NbV2S6 (P-31m) was studied in DFT (LDA), where its electronic DOS in a window of about ±0.4 eV centered on the Fermi energy equals 0.709 states/eV per atom, its spin polarization around the Fermi energy equals 8.84 % and its highest spin moment of any atom equals 0.426 μ_B.
A neutral Ir interstitial in YZrIr (P31m) (27-atom cell) was studied in DFT (r2SCAN), where its electronic DOS in a window of about ±0.4 eV centered on the Fermi energy equals 0.841 states/eV per atom.
ScMnCo2C (P2/m) was studied in hybrid DFT (HSE06), where its electronic DOS in a window of about ±0.4 eV centered on the Fermi energy equals 0.193 states/eV per atom, its spin polarization around the Fermi energy equals 31.49 % and its highest spin moment of any atom equals 3.130 μ_B.
Zn_{Ni} (site 1 of 2) in La4Ni3O8 (I4/mmm) (1 in 6) was studied in DFT (PBEsol), where its electronic DOS in a window of about ±0.4 eV centered on the Fermi energy equals 0.209 states/eV per atom, its spin polarization around the Fermi energy equals -12.75 %, its total spin moment per cell equals 1.718 μ_B and its highest spin moment of any atom equals 0.481 μ_B.